First-principles data

## CrAs2 (space group C2/m), uniaxial strain ε = +1.5% along [001]
r2SCAN results
remark: without LO-TO splitting
ω_max(Γ): 357 cm⁻¹

## ZrLi2I6 (space group R-3)
HSE06+D3 results
remark: without LO-TO splitting
ω_max(Γ): 254 cm⁻¹

## Sb4Se3 (space group R-3m), under 3 GPa
r2SCAN+D3(BJ) results
remark: without LO-TO splitting
ω_max(Γ): 204 cm⁻¹

## Y2HfTi3Ir4 (space group C222), -1.6% uniaxial strain along [100]
PET-OMAD-S (machine-learned potential) results
remark: without LO-TO splitting
ω_max(Γ): 327 cm⁻¹